Simulation summary

With transition-state theory on r2SCAN+rVV10 (no better than guessing on published processes), we obtain for the initial uptake of (cyclopentadienyl)trimethoxohafnium after the inhibitor aniline (100 Pa; a full layer wherever it stays) on bare W(110) vs. amorphous Si$_{3}$N$_{4}$ (4.3 nm⁻² NH$_{2}$, 4.3 nm⁻² NH) (precursor at 10 Pa) (remark: this method missed its lab check on sticking probabilities; first steps on ideal surfaces, not a film's selectivity; one patch of a glass that a learned potential made; the slab has a lower form; this approach missed its lab check on selectivity; uptake on W(110) is rough) an orders of magnitude by which uptake on W(110) is faster than on Si$_{3}$N$_{4}$ at 150 °C of 0.2, an orders of magnitude by which uptake on W(110) is faster than on Si$_{3}$N$_{4}$ at 250 °C of -0.8 and an orders of magnitude by which uptake on W(110) is faster than on Si$_{3}$N$_{4}$ at 350 °C of -1.2.